DFT results

formula; case; functional; remark; luminescence band width at 0 K for capture of an electron by the defect with charge 0 [eV]
monoclinic HfO2; complex formed by a tantalum-on-hafnium substitution and a barium-on-hafnium substitution (Ta_Hf–Ba_Hf), net magnetization 1 μB (q = 0), 0 μB (q = -1), metastable geometry for q = -1; HISS; "one charge is never the lowest (negative U); such values missed their lab check"; 0.58